First-principles data

SrAl₂Y in Fm-3m by r²SCAN → conduction-electron mean free path at 300 K 5.555 nm
MgAlB₄ in P6/mmm, 1/1 SL by GGA-PBEsol → conduction-electron mean free path at 300 K 43.76 nm